Crystal	Space group	Method	R(450 nm) [%]	R(550 nm) [%]	R(633 nm) [%]	R(650 nm) [%]
SrRuGa3	C2/m	r²SCAN	49	48	49	49
Ru5Sc4Y	P4/mmm	r²SCAN	38	43	35	33
GaPt2Zr	Fm-3m	r²SCAN	35	39	42	44
Y2Ga3Al3	Pmmm	r²SCAN	70	69	66	65
AlB2Rh5Zr2	P4/mbm	r²SCAN	43	50	53	53
Hf2PdTa	P4/mmm	r²SCAN	52	63	64	65
AuPd6Sc	P4/mmm	r²SCAN	62	57	49	49
CeTe	Pm-3m	r²SCAN+rVV10	32	29	25	24
Fe2LaSi	R-3m	r²SCAN	52	56	56	57
Nb2CuIn	P4/mmm	r²SCAN	55	49	51	52
AuCu2Sc	Pmmn	r²SCAN	47	47	48	49
Rh2Sc3Sn	P4/mmm	r²SCAN	44	49	53	53